r2SCAN gives the (11-20) facet of Ag2 Co2 Cu1 (R3m, #160) (5.3 Å thick film) a net magnetization of 0.77 μ_B/atom.

HSE06 gives a (010)-oriented slab of Ni5 Si1 (thickness ≈ 11 Å) a net magnetization of 0.50 μ_B/atom.

PBEsol gives Cr3Pt2Au3 (Cmmm) (remark: not the ground state; doubtful: it relaxed to a cell whose proportions differ from the given one's by over 8%) a net magnetization of 1.41 μ_B/atom.

r²SCAN+rVV10 gives the (110) surface of CrPd8 (I4/mmm) (11.6 Å film) (remark: not the ground state) a net magnetization of 0.29 μ_B/atom.

LDA predicts that the (110) facet of Al5 Co1 Cu2 Ni2 (P4mm, #99) (8.2 Å thick film) has a net magnetization of 0.00 μ_B/atom.

r2SCAN gives the (11-20) facet of O6 Ta1 Ti2 (P-31m, #162) (7.4 Å thick film) a net magnetization of 0.11 μ_B/atom.

r2SCAN gives the (001) facet of Mn1 O5 Se2 (C2/c, #15) (12.7 Å thick film) a net magnetization of 0.62 μ_B/atom.

rMS-RPBEl predicts that the (110) surface of Co2CuAl2 (I4/mmm) (8.0 Å film) has a net magnetization of 0.54 μ_B/atom.

PBEsol predicts that the (10-10) surface of Fe2CoNi3 (P-3m1) (6.4 Å film) has a net magnetization of 1.55 μ_B/atom.

r²SCAN+rVV10 gives the (110) facet of Mg1 Mn2 Rh3 (P4/mmm, #123) (8.5 Å thick film) a net magnetization of 1.48 μ_B/atom.

HISS predicts that Ba1 Cr1 Cu1 Te3 (P2₁/m, #11) has a net magnetization of 0.50 μ_B/atom.

r2SCAN predicts that the (10-11) facet of Co4 Rh1 (R-3m, #166) (6.6 Å thick film) has a net magnetization of 1.72 μ_B/atom.

PBEsol predicts that Co1 Ga3 Ti2 (P6₃/mmc, #194) has a net magnetization of 0.30 μ_B/atom.

r²SCAN+rVV10 predicts that the (100) facet of Cr1 Cu8 (I4/mmm, #139) (7.6 Å thick film) has a net magnetization of 0.45 μ_B/atom.

HISS gives Co5 Ir4 (I4/mmm, #139) a net magnetization of 1.24 μ_B/atom.

PBEsol predicts that the (100) facet of Ni3 Pt1 (I4/mmm, #139) (5.4 Å thick film) has a net magnetization of 0.67 μ_B/atom.

r2SCAN gives the (110) facet of Al2 Co1 Ta1 (P4/mmm, #123) (8.0 Å thick film) a net magnetization of 0.20 μ_B/atom.

r²SCAN+rVV10 gives the (010) facet of Al2 Fe1 Li1 O6 (C2/m, #12) (8.4 Å thick film) (remark: not the ground state) a net magnetization of 0.30 μ_B/atom.

HSE06 predicts that Ba2LaRuS3O3 (Fmm2) has a net magnetization of 0.30 μ_B/atom.

PBEsol gives the (100) surface of Ba3IrO7 (P4/mbm) (7.8 Å film) a net magnetization of 0.09 μ_B/atom.

PBEsol predicts that the (100) facet of Ge1 Mn2 Si1 Y1 (I4mm, #107) (5.8 Å thick film) has a net magnetization of 0.83 μ_B/atom.

HISS gives a (100)-oriented slab of As2 Ba1 Ni1 Ti1 (roughly 12 Å in thickness, outermost Ti sites occupied by Hf) a net magnetization of 0.00 μ_B/atom.

HSE06 gives a (110)-oriented slab of Cu1 Pd8 (roughly 12 Å in thickness, a {100} face of the cubic parent, outermost palladium substituted with nickel) a net magnetization of 0.45 μ_B/atom.

HSE12s predicts that the (10-11) facet of Al4 Pt2 Ti1 (R-3m, #166) (10.9 Å thick film) has a net magnetization of 0.15 μ_B/atom.

HISS predicts that the (10-11) surface of Ti4Ir2Co (R-3m) (10.9 Å film) (remark: doubtful: the run may have ended in a false, metastable or unconverged electronic or spin state) has a net magnetization of 0.34 μ_B/atom.

PBEsol predicts that VGaO3 (P63/mmc) has a net magnetization of 0.40 μ_B/atom.

r2SCAN predicts that O3-cobalt dioxide has a net magnetization of 0.33 μ_B/atom.

PBEsol gives a (100) film of MgCdZn4O6 (about 13 Å thick ({001} on the underlying tetragonal axes), with Ni for the outermost Zn) a net magnetization of 0.30 μ_B/atom.

RS-DDH predicts that Cr1 F6 La1 (Fm-3m, #225) has a net magnetization of 0.38 μ_B/atom.

MS-PBEl gives Hf4Co2CuRh (P4/mmm) a net magnetization of 0.32 μ_B/atom.

r2SCAN predicts that the (11-20) facet of ordered CrTa₀.₅Nb₀.₅C₂ (R-3m, #166) (4.6 Å thick film) has a net magnetization of 0.40 μ_B/atom.

HISS gives the (010) facet of fergusonite gadolinium niobate (11.0 Å thick film) a net magnetization of 1.17 μ_B/atom.